{"formula": "BaNa2Y", "sg": "#123", "xc": "rMS-RPBEl", "remark": "doubtful: it includes the strain energy of another functional's geometry", "energy of formation [eV/atom]": 0.31}
{"formula": "Pb2ClF5", "sg": "#107", "xc": "SevenNet-0 (machine-learned potential)", "energy of formation [eV/atom]": -1.89}
{"formula": "Mo4Se3", "sg": "#166", "xc": "optB86b-vdW", "remark": "doubtful: it includes the strain energy of another functional's geometry", "energy of formation [eV/atom]": 0.08}
{"formula": "BaW2Se6", "sg": "#12", "xc": "LDA", "remark": "doubtful: it includes the strain energy of another functional's geometry", "energy of formation [eV/atom]": -0.60}
{"formula": "MgZnO2", "sg": "#115", "xc": "GGA-PBEsol", "energy of formation [eV/atom]": -2.05}
{"formula": "Ga3PAsSb", "sg": "Imm2", "xc": "MS-PBEl", "energy of formation [eV/atom]": -0.25}
{"formula": "ZnCdPb2P3As", "sg": "#1", "xc": "GGA-PBEsol", "energy of formation [eV/atom]": 0.07}
{"formula": "BaMg3Se4", "sg": "#221", "xc": "GGA-PBEsol", "energy of formation [eV/atom]": -1.19}
{"formula": "BaPd2Zn", "sg": "#166", "xc": "SevenNet-l3i5 (machine-learned potential)", "energy of formation [eV/atom]": -0.56}
{"formula": "In2GaAl3N6", "sg": "#157", "xc": "SevenNet-l3i5 (machine-learned potential)", "energy of formation [eV/atom]": -0.71}
{"formula": "Sc2SeS", "sg": "#160", "xc": "TPSS", "energy of formation [eV/atom]": -1.87}
{"formula": "RbScGeBr3Cl3", "sg": "P1", "xc": "r²SCAN+D3(BJ)", "energy of formation [eV/atom]": -1.83}
{"formula": "SrCa2Ni3Si6", "sg": "C2/m", "xc": "r²SCAN+rVV10", "energy of formation [eV/atom]": -0.59}
{"formula": "P4S5 (tetraphosphorus pentasulfide)", "sg": "#4", "xc": "vdW-DF-C09", "remark": "doubtful: it includes the strain energy of another functional's geometry", "energy of formation [eV/atom]": -0.30, "experiment": "formation enthalpy -72.8 kcal/mol (298 K)"}
{"formula": "CdSn4Se5", "sg": "#87", "xc": "PET-MAD-S 1.6 (machine-learned potential)", "energy of formation [eV/atom]": -0.46}
{"formula": "ZnTl2SnAs4", "sg": "#121", "xc": "r²SCAN", "energy of formation [eV/atom]": -0.09}